Crystal; Case; Method; Remark; Result
wurtzite ZnO with 8.33% Be on the cation sublattice; (0001) film at 0% biaxial strain, one quasi-random Zn44Be4O48 cell, single domain; LDA; the same calculation in r2SCAN+rVV10 missed its lab check; piezoelectric constant d33,f of a clamped film (along its normal) 5.09 pm/V
TiI4 adsorbed on the (110) facet of Al3Ti with Al as the terminating layer; -; rev-vdW-DF2; this method missed its lab check on binding energies; "harmonic free energy of adsorption at 10 Pa (200 °C) -1.05 eV; harmonic free energy of adsorption at 10 Pa (300 °C) -0.77 eV; harmonic free energy of adsorption at 10 Pa (400 °C) -0.50 eV"
Si–Si bond breaking by NH3 attack on Si(OH)3-SiH3 in water (cluster model for Si); 3 further explicit waters, etchant at 1 mol/L, associative path; ωB97M-V/SMD//B3LYP-D4; this method missed its lab check; Gibbs energy of the product complex relative to the separated reactants (25 °C) -68.7 kJ/mol
gas-phase reaction TeMe → Te + Me; -; a collision-limit estimate on PBE0-D3(BJ); "not checked against measurements; spin-orbit coupling is treated only roughly"; "log10 of an upper bound on the high-pressure rate constant in s⁻¹ (200 °C) -9.5; log10 of an upper bound on the high-pressure rate constant in s⁻¹ (300 °C) -5.0; log10 of an upper bound on the high-pressure rate constant in s⁻¹ (400 °C) -1.9"
H_i in amorphous Ga2O3; mean over sites; r2SCAN + transition-state theory; "a learned potential made the glass; not checked against measurements"; "log10 of the lowest-barrier hop's rate per second (charge -1, from H on metal to a hydroxyl, at 100 °C) -3.2; log10 of the lowest-barrier hop's rate per second (charge -1, from H on metal to a hydroxyl, at 250 °C) 1.5; log10 of the lowest-barrier hop's rate per second (charge -1, from H on metal to a hydroxyl, at 400 °C) 4.2"
gas-phase ion-pair formation e⁻ + Si(NH2)(NMe2)2 → Si(NH2)(NMe2)⁺ + NMe2⁻ + e⁻; -; r2SCAN-D4//ωB97X-D3(BJ); not checked against measurements; thermochemical threshold energy at 0 K 9.13 eV
(10-14) surface of NiCl2; reaction Ni(SCH3)* + Cl* → Ni vacancy + NiCl(SCH3)(g) at a top Ni atom (originally bonded to 5 Cl), 1.44 nm² cell; rev-vdW-DF2//r2SCAN+rVV10; not checked against measurements; desorption energy of the etch product 3.10 eV
adsorbate-free monoclinic HfO2(-111) surface; ordered monolayer of the thiol C8H18S (R-SH → RS* + H*, R = octyl, H* on a surface anion), 4.58 molecules per nm², 2 per cell; r2SCAN+rVV10 on rev-vdW-DF2 geometries; "not checked against measurements; protons moved, so the layer isn't quite the equation's product"; reaction energy per molecule (from the uncoated surface and the gas, negative if favourable) -1.90 eV
gaseous Sn(OtBu)⁺; singlet, cation of: (tert-butoxo)tin; ωB97X-D3(BJ); -; zero-point energy 3.425 eV
(3-dimethylaminopropyl)dimethylindium adsorbed on bare amorphous InGaZnO4; coverage 0.86 per nm², reacted: split into InC6H15N (on O) and CH3 (on In), 1 In-C bond opened; r2SCAN+rVV10; "not checked against measurements; one small patch, and a learned potential made the glass; other products may be lower"; reactive adsorption energy from the gas (negative if exothermic) -2.69 eV
α-cristobalite SiO2(101) with 4.9 single silanols per nm²; "C atom (in a molecule with no bond to the surface; bonded to 3 H and O; one of 3 alike) of intact adsorbed SiPh(OMe)3, coverage 0.61 per nm²"; r2SCAN ΔSCF on r2SCAN+rVV10 geometries; not checked against measurements; "core-level C 1s binding-energy shift (relative to C bonded to 3 H and O in gaseous SiPh(OMe)3) 0.35 eV; initial-state part of the C 1s shift (relative to C bonded to 3 H and O in gaseous SiPh(OMe)3) 1.16 eV; final-state (screening) part of the C 1s shift (relative to C bonded to 3 H and O in gaseous SiPh(OMe)3) -0.81 eV"
amorphous InGaZnO_x (In/Ga/Zn molar ratio 2/3/1); "Ga atom (neighbours O at 1.83, 1.85, 1.86 and 1.90 Å; nearest metal Ga at 2.97 Å), defect-free, quenched sample 1"; r2SCAN; "not checked against measurements; a learned potential made the glass"; initial-state Ga 1s binding-energy shift (relative to its element's mean in the defect-free film) 0.25 eV